LAK run on ordered Si₀.₅Sn₀.₅(001) slab in Pnnm, slab thickness 10.6 Å, H-passivated finished: calculated band gap = 1.7 eV
WC run on ordered Ba₀.₅Sr₀.₅Se₀.₅Te₀.₅(112̄0) slab in R3m, 7.0-Å-thick slab finished: calculated band gap = 1.1 eV
HISS run on Y3Ni2Si2 in Immm finished: calculated band gap = 0.0 eV
HSE06 run on ScAuSnS₄ in Imma finished: calculated band gap = 0.7 eV
HSE06 run on V3Cr5 in P4/mmm, (110) surface, 8.1 Å film finished: calculated band gap = 0.0 eV
HSE06 run on Fe₂CoNi(112̄0) slab in R3m, 4.9-Å-thick slab finished: calculated band gap = 0.0 eV
HSE06 run on TiV₅Mn₄ in P4/mmm finished: calculated band gap = 0.0 eV
LDA run on Sc2Co3In in P63/mmc finished: calculated band gap = 0.0 eV